Computed values

compound & symmetry & case & theory & remark & result \\
\hline
tetragonal V₅Ir₄Pt & P4/mmm, no. 123 & (110) surface, 7.7 Å slab & HSE06 & - & DOS within ~0.2 eV of EF 0.792 states/eV per atom \\
orthorhombic IrRh & Pmmn, no. 59 & (110) surface, 11.0 Å slab & HSE06 & - & DOS within ~0.2 eV of EF 0.931 states/eV per atom \\
Ir2PdGa3 & P4/mmm & (110) surface, 4.1 Å film & r2SCAN+D3(BJ)+SOC & - & DOS within ~0.2 eV of EF 0.844 states/eV per atom \\
Hf4TiC5 & - & (100) film, about 7 Å thick ({310} on the underlying cubic axes), with B for the outermost C & HSEsol+SOC & - & DOS within ~0.2 eV of EF 0.193 states/eV per atom \\
tetragonal NiCu & I4₁/amd, no. 141 & (001) surface, 12.2 Å slab & PBEsol & - & DOS within ~0.2 eV of EF 1.347 states/eV per atom; spin polarization near EF -59.03 %; maximum local spin moment 0.430 μB \\
tetragonal Ta₃In & P4/mmm, no. 123 & (110) surface, 12.1 Å slab & r2SCAN & - & DOS within ~0.2 eV of EF 0.661 states/eV per atom \\
La3Ir2PtSn3 & P-62m & (10-10) surface, 6.5 Å film & HSE06 & - & DOS within ~0.2 eV of EF 0.454 states/eV per atom \\
rhombohedral Sc₄IrCoNi₂ & R-3m, no. 166 & (11-20) surface, 4.4 Å slab & GAM & - & DOS within ~0.2 eV of EF 0.783 states/eV per atom \\
monoclinic Zr₂Ta₃Si₄ & P2₁/c, no. 14 & (010) surface, 10.2 Å slab & vdW-DF3-opt1 & - & DOS within ~0.2 eV of EF 0.544 states/eV per atom \\
CoPdCuSn & P3m1 & (11-20) surface, 7.8 Å film & r2SCAN & doubtful & DOS within ~0.2 eV of EF 0.502 states/eV per atom; spin polarization near EF -15.57 % \\
tetragonal Mo₃Cr₄ & I4/mmm, no. 139 & (110) surface, 8.4 Å slab & r2SCAN & - & DOS within ~0.2 eV of EF 0.891 states/eV per atom \\
SrPd2In & R-3m & (11-20) surface, 11.5 Å film & HSE06 & - & DOS within ~0.2 eV of EF 0.443 states/eV per atom \\